DFT results

a (11-20)-oriented PdBi surface in P6_3/mmc was studied in r2SCAN, where its work function equals 4.4 eV.
a (1 0 0)-oriented Hf2Be2In surface in P4/mbm was studied in r2SCAN, where its work function equals 3.6 eV.
a (10-10)-oriented Hf2RuAl3 surface in P6_3/mmc was studied in r2SCAN, where its work function equals 3.8 eV.
a (4 1 1)-oriented Li4Ag4In surface in I4/mmm was studied in r2SCAN, where its work function equals 3.5 eV.
a (11-20)-oriented FeCo2 surface in P-3m1 was studied in r2SCAN, where its work function equals 4.9 eV.
a (0 1 0)-oriented Y3IrO surface in Cmcm was studied in r2SCAN, where its work function equals 3.1 eV.
a (10-17)-oriented Sc2Ti2N3 surface in R-3m was studied in r2SCAN, where its work function equals 3.2 eV.
The (121) surface of ZrWMo in Imma was studied in r2SCAN, where its work function equals 3.9 eV.
Within r2SCAN, a (1 1 1)-oriented CoGa3 surface in P4_2/mnm (spin-paired calculation) is found to have a work function of 4.3 eV.
The (111) surface of Hf4N in Pm-3m was studied in r2SCAN, where its work function equals 4.3 eV.
The (0001) surface of As3TeSe2 in P-3m1 was studied in r2SCAN+D4, where its work function equals 4.0 eV.
Within r2SCAN, a (1 1 0)-oriented Mo3P surface in C2/m is found to have a work function of 4.3 eV.
a (01-11)-oriented Hf2N surface in P-3m1 was studied in r2SCAN, where its work function equals 4.0 eV.
a (0 1 0)-oriented NbWB surface in Cmcm was studied in r2SCAN, where its work function equals 5.1 eV.
Within PBEsol, a (2 1 0)-oriented La3MgN surface in Pm-3m is found to have a work function of 2.6 eV.
Within r2SCAN, a (0001)-oriented Zr6AlN surface in R-3 is found to have a work function of 4.2 eV.
a (2 1 0)-oriented Sc3Ge2 surface in P4/mbm was studied in r2SCAN, where its work function equals 3.0 eV.
Within r2SCAN, a (1 1 0)-oriented TiPtZn2 surface in Fm-3m is found to have a work function of 4.5 eV.
a (1 0 1)-oriented tetragonal NiZn surface (spin-paired calculation) was studied in r2SCAN, where its work function equals 4.8 eV.
Within r2SCAN, the (21-30) surface of Zr2V3Ni in P63/mmc is found to have a work function of 3.7 eV.
Within r2SCAN, a (0 1 3)-oriented Co2NiGe2 surface in Pmma is found to have a work function of 4.7 eV.
Within r2SCAN, a (2 0 1)-oriented Fe2Co5Be surface in Pbam is found to have a work function of 4.8 eV.
a (0 0 1)-oriented ScCuIn2 surface in I4/mmm was studied in r2SCAN+rVV10, where its work function equals 4.2 eV.
Within r2SCAN, a (0 1 2)-oriented NiPt3Si4 surface in P2_1/m (spin-paired calculation) is found to have a work function of 5.0 eV.
a (20-21)-oriented CaPt5 surface in P6/mmm was studied in r2SCAN, where its work function equals 4.5 eV.
The (110) surface of La3TlO in Pm-3m was studied in r2SCAN+rVV10, where its work function equals 2.8 eV.
a (01-12)-oriented Mg2Ir3Si surface in R-3m was studied in r2SCAN, where its work function equals 4.5 eV.
a (0001)-oriented ScMn6Ge6 surface in P6/mmm was studied in RPBE, where its work function equals 4.7 eV.
a (2 0 -1)-oriented monoclinic TaTe2 surface in C2/m was studied in r2SCAN+rVV10, where its work function equals 4.9 eV.
a (0 1 0)-oriented MgAg6Al3 surface in P2_1/m was studied in r2SCAN, where its work function equals 4.4 eV.
Within r2SCAN, the (103) surface of LaPd2GaSi in P4/nmm is found to have a work function of 3.8 eV.
a (1 0 1)-oriented Co5Al6 surface in Immm (spin-paired calculation) was studied in PBEsol, where its work function equals 4.3 eV.